DFT results

## CuGeF$_{6}$ (P2$_{1}$/c)
r²SCAN results
K/G: 1.62
v$_{l}$: 4.46 km/s
S-wave velocity V$_{S}$: 2.59 km/s
Debye-averaged speed of sound: 2.88 km/s
θ$_{D}$: 381 K
κ$_{min}$: 1.1 W/m-K

## SrSb$_{2}$F$_{10}$ (Cc)
r2SCAN+rVV10 results
valence band DOS mass: 15 m_0
effective valence band density of states (300 K): 1.4e+21 cm⁻³
ΔE(VB1–VB2): 0.00 eV

## Sr2GdTaO6 (C2/m)
r²SCAN results
effective mass of electrons: 0.73 m_0

## Al$_{2}$Cu$_{4}$VTi (P4/mmm)
r²SCAN results
formation enthalpy: -0.22 eV per atom

## Ag$_{2}$PtCa$_{3}$ (Cmmm)
r²SCAN results
remark: metallic, and in good metals electrons carry most of the heat
K/G: 2.30
v$_{l}$: 3.52 km/s
S-wave velocity V$_{S}$: 1.85 km/s
Debye-averaged speed of sound: 2.06 km/s
θ$_{D}$: 215 K
κ$_{min}$: 0.49 W/m-K

## C$_{10}$H$_{22}$O$_{4}$ (P2$_{1}$/c)
r2SCAN+rVV10 shifted to the HSE06 gap results
n(589 nm) at 25° from the a axis: 1.56
refractive index along the b axis at 589 nm: 1.59
refractive index at 589 nm at 14° to the c axis: 1.59

## Ga$_{2}$Zn$_{2}$MgSr (P$\bar{3}$m1)
r²SCAN results
Bader partial charge averaged over Sr sites: 1.34 e
Bader partial charge averaged over Mg sites: 1.58 e
Bader partial charge averaged over Zn sites: -0.61 e
Bader partial charge averaged over Ga sites: -0.85 e

## Pt$_{3}$Li$_{2}$S$_{4}$ (P2$_{1}$/c)
r²SCAN results
convex hull distance ΔE$_{hull}$: 39 meV per atom
atomization energy per atom: 4.39 eV per atom
mass per unit volume: 8.24 g cm⁻³
ΔH$_{f}$ (incl. SOC): -0.806 eV per atom

## BiEu$_{4}$I$_{5}$ (C2/m)
r2SCAN+rVV10 results
effective mass of electrons: 0.37 m_0

## Y2Rh3PtIn2 (P3m1)
r²SCAN results
average volume of yttrium atoms by Bader partitioning: 14.8 Å^3
average volume of rhodium atoms by Bader partitioning: 21.4 Å^3
average volume of platinum atoms by Bader partitioning: 24.5 Å^3
average volume of indium atoms by Bader partitioning: 19.0 Å^3

## C$_{10}$H$_{12}$N$_{2}$O$_{2}$ (P2$_{1}$)
r2SCAN+rVV10 results
effective mass of holes at 20° to the a-axis: 2.6 m_0
hole effective mass along b: 3.7 m_0
m*$_{h}$ (14° off [101]): 3.9 m_0

## Cr1 Mo1 V2 (R3̄m)
r²SCAN results
bulk modulus B$_{0}$: 148 GPa

## IrCoRbS$_{3}$ (P2$_{1}$/m)
r²SCAN results
nearest-neighbour Co–S distance: 2.23 Å
nearest-neighbour Ir–S distance: 2.37 Å
nearest-neighbour Rb–S distance: 3.29 Å

## WCoNi (Imm2)
r²SCAN results
remark: metallic, and in good metals electrons carry most of the heat
K/G: 3.65
v$_{l}$: 5.16 km/s
S-wave velocity V$_{S}$: 2.31 km/s
Debye-averaged speed of sound: 2.61 km/s
θ$_{D}$: 336 K
κ$_{min}$: 1.0 W/m-K

## Ga$_{9}$Rh$_{2}$Y$_{3}$ (Immm)
r²SCAN results
average volume of yttrium atoms by Bader partitioning: 15.5 Å^3
average volume of rhodium atoms by Bader partitioning: 19.9 Å^3
average volume of gallium atoms by Bader partitioning: 17.8 Å^3

## IrLa$_{2}$S$_{5}$ (Pbam)
r²SCAN results
main component V$_{zz}$ of the EFG tensor at La: 4.72 ×10²¹ V/m²
quadrupole asymmetry parameter for lanthanum: 0.69
absolute value of the nuclear quadrupole coupling constant of lanthanum: 23.5 MHz
highest pure quadrupole resonance frequency of lanthanum: 4.78 MHz

## Al$_{2}$Ti$_{8}$C$_{3}$N$_{3}$ (P$\bar{3}$m1)
r²SCAN results
ε$_{2}$ at 3 eV excluding the intraband (Drude) term: 14
ε$_{2}$ at 5 eV excluding the intraband (Drude) term: 11

## Y5Ir4Zn (P4/mmm)
r²SCAN results
λ at the reflectance dip: 430 nm
R at the reflectance dip: 34 %

## rutile palladium dioxide
r²SCAN results
Drude plasma energy ħΩ_p: 3.04 eV
v$_{F}$,rms: 2.37 ×10⁵ m/s
electrical resistivity times electron MFP: 15.3 ×10⁻¹⁶ Ω m²
minimum unscreened plasma frequency: 2.92 eV
largest principal plasma frequency: 3.27 eV
ρλ product along the best axis: 12.8 ×10⁻¹⁶ Ω m²

## Ba2LuInS5 (Cmc21)
r2SCAN+rVV10 results
formation enthalpy: -2.03 eV per atom

## Al$_{3}$Cu$_{3}$Ti$_{2}$ (Pmmm)
r²SCAN results
mean atomic volume: 14.1 Å³/atom

## Fr4KCl5 (Immm)
HSE06 results
calculated bandgap energy: 5.62 eV

## CaHfIrO6 (P-31c)
r²SCAN results
mean atomic volume: 13.3 Å³/atom

## RbTiVS4 (Cm)
r²SCAN results
average spin moment per V atom including induced moments: 2 Bohr magnetons